Computed values

[SevenNet-0 (machine-learned potential)] hexagonal InGaO3, +1.5% uniaxial strain along [0001], other dimensions held: energy relative to the unstrained cell = 2.058 meV/atom, uniaxial stress, positive in tension = 3.631 GPa
[LDA] Ge4N4OS [Cm], -3% biaxial strain in the (001) plane, other dimensions held: energy relative to the unstrained cell = 17.18 meV/atom, mean in-plane stress, positive in tension = -6.268 GPa
[PBE] Ba2ScTaO6 [No. 38], +1% uniaxial strain along [010]: energy relative to the unstrained cell = 0.816 meV/atom, uniaxial stress, positive in tension = 1.994 GPa
[PBEsol] In4Al2As5Sb [No. 8], +2% biaxial strain in the (100) plane, other dimensions held: energy relative to the unstrained cell = 8.251 meV/atom, mean in-plane stress, positive in tension = 2.481 GPa